DFT results

We ran LC-ωPBE-D3(BJ)/SMD//B3LYP-D4 on aqueous Ge-Sn scission with F⁻ as the etching species (GeH3-SnH3 cluster for GeSn) (microsolvated by 3 additional H2O, c(etchant) = 1 mol/L, direct path without an adduct) (remark: this method missed its lab check) and found that its Gibbs free energy of the reactant complex relative to the separated reactants at 25 °C is 33.3 kJ mol⁻¹, its Gibbs energy of the first transition state relative to the separated reactants (Ge-F forms, Ge-O forms and Ge-Sn breaks, 25 °C) is 139.8 kJ/mol, its ΔG(INT) relative to isolated reactants (bond cleaved, new group on central atom, T = 25 °C) is 125.9 kJ mol⁻¹, its Gibbs free energy of the second transition state (H transfer) relative to the separated reactants at 25 °C is 155.5 kJ mol⁻¹ and its G_rel of the product complex (25 °C, reference: infinitely separated reactants) is 81.7 kJ mol⁻¹.
We ran ωB97M-V/SMD//B3LYP-D4 on the splitting of the silicon model compound SiH2F-SiH3 at the Si-Si bond by the OH⁻ anion in water (1 M etchant, 3 more waters treated explicitly, associative channel) (remark: this method missed its lab check) and found that its Gibbs free energy of the reactant complex relative to the separated reactants at 25 °C is 36.1 kJ mol⁻¹, its Gibbs energy change from the separated reactants to the first intermediate (adduct) at 25 °C is -22.1 kJ mol⁻¹, its ΔG(TS2, Si–Si cleavage) vs. separated reactants at 25 °C is -4.4 kJ mol⁻¹, its relative Gibbs energy ΔG of INT2 (bond cleaved, incoming group bound to the central atom, 25 °C, separated reactants as zero) is -12.0 kJ mol⁻¹ and its G_rel of the product complex (25 °C, reference: infinitely separated reactants) is -123.4 kJ mol⁻¹.
When the aqueous cleavage of the Si-C bond of Si(OSiH3)3-CH3 (a cluster model of a low-k organosilicate) by OH⁻ (3 further explicit waters, etchant at 1 mol/L, associative path) is calculated with ωB97M-V/SMD//B3LYP-D4 (remark: this method missed its lab check), the Gibbs free energy of the reactant complex relative to the separated reactants at 25 °C is 38.1 kJ mol⁻¹, the ΔG‡(TS1) vs. separated reactants (Si–O formation, 25 °C) is 59.6 kJ mol⁻¹, the ΔG(INT) vs. separated reactants (adduct, 25 °C) is 21.1 kJ mol⁻¹, the Gibbs free energy of TS2 (Si–C bond cleavage with H transfer) relative to the separated reactants at 25 °C is 133.7 kJ mol⁻¹ and the G_rel of the product complex (25 °C, reference: infinitely separated reactants) is -104.8 kJ mol⁻¹.
We ran ωB97M-V/C-PCM//B3LYP-D4 on the aqueous cleavage of the Si-O bond of Si(OH)3-OSiH3 (a cluster model of SiO2) by water (1 further explicit water, in pure water, associative path) (remark: this method missed its lab check) and found that its Gibbs free energy of the reactant complex relative to the separated reactants at 25 °C is 15.6 kJ mol⁻¹, its ΔG‡(TS1) vs. separated reactants (Si–O formation, 25 °C) is 101.9 kJ mol⁻¹, its ΔG(INT) vs. separated reactants (adduct, 25 °C) is 94.9 kJ mol⁻¹, its relative Gibbs energy of TS2 at 25 °C (Si-O cleavage and 2 H transfers, separated reactants set to zero) is 117.2 kJ mol⁻¹ and its G_rel of the product complex (25 °C, reference: infinitely separated reactants) is 31.3 kJ mol⁻¹.
When Si-O bond breaking (Hf silicate cluster: Si(OH)3-OHf(OH)3, etching species: HF2⁻, solvent: water) (1 M etchant, 3 more waters treated explicitly, associative channel) is calculated with PBE0-D3(BJ)/SMD//B3LYP-D4 (remark: this method missed its lab check; includes the metal's uptake of water; the metal may hold too few waters; forms with a further bridge, which can be much lower, were left out), the Gibbs free energy of the reactant complex relative to the separated reactants at 25 °C is -43.7 kJ mol⁻¹, the Gibbs free energy of the first transition state (Si-F bond formation and H transfer) relative to the separated reactants at 25 °C is 18.5 kJ mol⁻¹, the ΔG(INT) vs. separated reactants (adduct, 25 °C) is -17.0 kJ mol⁻¹, the ΔG_TS2 relative to the free reactants (Si-O breaking, T = 25 °C) is -9.4 kJ mol⁻¹ and the G_rel of the product complex (25 °C, reference: infinitely separated reactants) is -55.6 kJ mol⁻¹.
When the aqueous-phase hydrolysis of the Si-O linkage by H3O⁺ in the Si(OSiH3)2(OH)-OSiH3 cluster representing SiO2 (1 M etchant, 3 more waters treated explicitly, associative channel) is calculated with ωB97M-V/SMD//B3LYP-D4 (remark: this method missed its lab check; probably too high, as the hydronium must stay beside the bond), the Gibbs free energy of the reactant complex relative to the separated reactants at 25 °C is 36.4 kJ mol⁻¹, the ΔG‡(TS1) vs. separated reactants (Si–O formation, 25 °C) is 85.3 kJ mol⁻¹, the Gibbs energy change from the separated reactants to the first intermediate (adduct) at 25 °C is 83.9 kJ mol⁻¹, the ΔG(isolated reactants → TS3) at 25 °C with Si-O bond breaking and H transfer in TS3 is 88.2 kJ mol⁻¹ and the G_rel of the product complex (25 °C, reference: infinitely separated reactants) is 53.4 kJ mol⁻¹.
When the aqueous cleavage of the Si-O bond of Si(CH(CH3)2)(OH)2-OSiH3 (a cluster model of a low-k film or a silane's monolayer) by HF with H3O⁺ (1 M pre-complexed etchant, +3 explicit H2O, associative route) is calculated with LC-ωPBE-D3(BJ)/SMD//B3LYP-D4 (remark: this method missed its lab check), the Gibbs free energy of the reactant complex relative to the separated reactants at 25 °C is 30.1 kJ mol⁻¹, the Gibbs activation energy ΔG‡ of TS1 measured from the separate reactants (2 H transfers with formation of the Si-F bond, 25 °C) is 72.4 kJ mol⁻¹, the Gibbs energy change from the separated reactants to the first intermediate (adduct) at 25 °C is 33.2 kJ mol⁻¹, the Gibbs free energy of the second transition state (H transfer) relative to the separated reactants at 25 °C is 53.9 kJ mol⁻¹, the free energy of intermediate 2 (an adduct) with respect to the isolated reactants at 25 °C is 55.7 kJ mol⁻¹ and the TS3 free energy referenced to the free reactants (H transfer, 25 °C) is 55.6 kJ mol⁻¹.
We ran ωB97M-V/SMD//B3LYP-D4 on the Si-Si cleavage reaction between F⁻(aq) and the SiH2(OH)-SiH2SiH3 cluster model of silicon (1 M etchant, 3 more waters treated explicitly, associative channel) (remark: this method missed its lab check) and found that its Gibbs free energy of the reactant complex relative to the separated reactants at 25 °C is 19.7 kJ mol⁻¹, its ΔG‡(TS1) vs. separated reactants (Si–F formation, 25 °C) is 45.1 kJ mol⁻¹, its Gibbs energy change from the separated reactants to the first intermediate (adduct) at 25 °C is 31.4 kJ mol⁻¹, its ΔG(TS2, Si–Si cleavage) vs. separated reactants at 25 °C is 45.2 kJ mol⁻¹, its relative Gibbs energy ΔG of INT2 (bond cleaved, incoming group bound to the central atom, 25 °C, separated reactants as zero) is 30.5 kJ mol⁻¹ and its TS3 free energy referenced to the free reactants (H transfer, 25 °C) is 31.6 kJ mol⁻¹.
When the aqueous cleavage of the Si-O bond of Si(OH)2-O in the ring Si(OH)2O(SiH2O)2 (a cluster model of strained SiO2) by F⁻ (3 further explicit waters, etchant at 1 mol/L, associative path) is calculated with ωB97M-V/C-PCM//B3LYP-D4 (remark: this method missed its lab check), the Gibbs free energy of the reactant complex relative to the separated reactants at 25 °C is 8.4 kJ mol⁻¹, the ΔG‡(TS1) vs. separated reactants (Si–F formation, 25 °C) is 32.9 kJ mol⁻¹, the ΔG(INT) vs. separated reactants (adduct, 25 °C) is 18.6 kJ mol⁻¹, the ΔG_TS2 relative to the free reactants (Si-O breaking, T = 25 °C) is 37.8 kJ mol⁻¹ and the G_rel of the product complex (25 °C, reference: infinitely separated reactants) is 11.0 kJ mol⁻¹.
When the aqueous cleavage of the Si-C bond of Si(OH)3-CH=CH2 (a cluster model of a low-k film, as made or after a plasma) by water (extra explicit H2O: 3, medium: pure water, mechanism: direct with no adduct) is calculated with DLPNO-CCSD(T)/CBS//B3LYP-D4 plus ωB97M-V/SMD solvation (remark: this method missed its lab check), the Gibbs free energy of the reactant complex relative to the separated reactants at 25 °C is 17.1 kJ mol⁻¹, the Gibbs energy of the transition state relative to the separated reactants (Si-O forms, Si-C breaks and 4 H transfers, 25 °C) is 178.8 kJ/mol and the G_rel of the product complex (25 °C, reference: infinitely separated reactants) is -76.2 kJ mol⁻¹.
When the Si-C bond-breaking step in wet etching of low-k OSG (modeled by the Si(OH)F2-CH3 cluster) by aqueous F⁻ (1 M etchant, 3 more waters treated explicitly, associative channel) is calculated with LC-ωPBE-D3(BJ)/SMD//B3LYP-D4 (remark: this method missed its lab check), the Gibbs free energy of the reactant complex relative to the separated reactants at 25 °C is 25.6 kJ mol⁻¹, the ΔG‡(TS1) vs. separated reactants (Si–F formation, 25 °C) is 32.4 kJ mol⁻¹, the ΔG(INT) vs. separated reactants (adduct, 25 °C) is 22.3 kJ mol⁻¹, the Gibbs energy of the second transition state relative to the separated reactants (Si-O forms, Si-C breaks and H transfer, 25 °C) is 159.3 kJ/mol and the G_rel of the product complex (25 °C, reference: infinitely separated reactants) is -79.4 kJ mol⁻¹.
We ran ωB97M-V/SMD//B3LYP-D4 on the aqueous cleavage of the Si-O bond of Si(OH)2-O in the ring Si(OH)2O(SiH2O) (a cluster model of strained SiO2) by water (extra explicit H2O: 3, medium: pure water, mechanism: associative) (remark: this method missed its lab check) and found that its Gibbs free energy of the reactant complex relative to the separated reactants at 25 °C is 9.3 kJ mol⁻¹, its ΔG‡(TS1) vs. separated reactants (Si–O formation, 25 °C) is 20.6 kJ mol⁻¹, its Gibbs energy change from the separated reactants to the first intermediate (adduct) at 25 °C is 3.2 kJ mol⁻¹, its free energy of intermediate 2 (an adduct) with respect to the isolated reactants at 25 °C is 20.7 kJ mol⁻¹, its ΔG(TS3, Si–O cleavage) vs. separated reactants at 25 °C is 31.3 kJ mol⁻¹ and its G_rel of the product complex (25 °C, reference: infinitely separated reactants) is -87.1 kJ mol⁻¹.
When NH3-mediated Si–O bond scission in the SiO2 model cluster Si(OSiH3)3-OH in water (1 M etchant, 3 more waters treated explicitly, associative channel) is calculated with r2SCAN-D4/SMD//B3LYP-D4 (remark: this method missed its lab check), the Gibbs free energy of the reactant complex relative to the separated reactants at 25 °C is 4.2 kJ mol⁻¹, the ΔG‡(TS1) vs. separated reactants (Si–N formation, 25 °C) is 54.5 kJ mol⁻¹, the Gibbs energy change from the separated reactants to the first intermediate (adduct) at 25 °C is 43.5 kJ mol⁻¹, the Gibbs free energy of TS2 (Si–O bond formation) relative to the separated reactants at 25 °C is 81.0 kJ mol⁻¹, the free energy of intermediate 2 (an adduct) with respect to the isolated reactants at 25 °C is 74.3 kJ mol⁻¹ and the TS3 Gibbs energy vs. free reactants (3 H transfers, 25 °C) is 86.3 kJ mol⁻¹.
When the breaking of the Si-N bond by OH⁻(aq) in SiN_x modeled as the cluster Si(OH)3-NH2 (1 M etchant, 4 more waters treated explicitly, associative channel) is calculated with ωB97M-V/SMD//B3LYP-D4 (remark: this method missed its lab check), the Gibbs free energy of the reactant complex relative to the separated reactants at 25 °C is -6.3 kJ mol⁻¹, the Gibbs free energy of the first transition state (Si-O bond formation and H transfer) relative to the separated reactants at 25 °C is 40.8 kJ mol⁻¹, the Gibbs energy change from the separated reactants to the first intermediate (adduct) at 25 °C is 9.2 kJ mol⁻¹, the Gibbs free energy of the second transition state (H transfer) relative to the separated reactants at 25 °C is 31.3 kJ mol⁻¹, the free energy of intermediate 2 (an adduct) with respect to the isolated reactants at 25 °C is -0.7 kJ mol⁻¹ and the relative free energy ΔG of the adduct INT3 at 25 °C with the separated reactants as reference is -11.5 kJ mol⁻¹.
We ran LC-ωPBE-D3(BJ)/SMD//B3LYP-D4 on the aqueous oxidation of the Si-H bond of Si(GeH3)F2-H (a cluster model of SiGe) by HO2⁻ (3 further explicit waters, etchant at 1 mol/L, multistep oxidation) (remark: this method missed its lab check) and found that its Gibbs free energy of the reactant complex relative to the separated reactants at 25 °C is 17.0 kJ mol⁻¹, its ΔG(INT) vs. separated reactants (adduct, 25 °C) is -43.3 kJ mol⁻¹, its ΔG‡ of TS2 for H transfer with O–H formation, Si–H cleavage and O–O cleavage at 25 °C, measured from the separated reactants is 47.6 kJ mol⁻¹ and its G_rel of the product complex (25 °C, reference: infinitely separated reactants) is -498.2 kJ mol⁻¹.
When F⁻ attack on SiH2(SiH3)–H (molecular model of silicon) in water with rupture of the Si–H bond (1 M etchant, 3 more waters treated explicitly, associative channel) is calculated with DLPNO-CCSD(T)/CBS//B3LYP-D4 plus ωB97M-V/SMD solvation (remark: this method missed its lab check), the Gibbs free energy of the reactant complex relative to the separated reactants at 25 °C is 31.8 kJ mol⁻¹, the ΔG‡(TS1) vs. separated reactants (Si–F formation, 25 °C) is 68.7 kJ mol⁻¹, the ΔG(INT) vs. separated reactants (adduct, 25 °C) is 64.3 kJ mol⁻¹, the Gibbs free energy ΔG at 25 °C of the second transition state, in which the Si–H bond breaks and hydrogen is transferred, referenced to infinitely separated reactants is 122.9 kJ mol⁻¹ and the G_rel of the product complex (25 °C, reference: infinitely separated reactants) is -9.5 kJ mol⁻¹.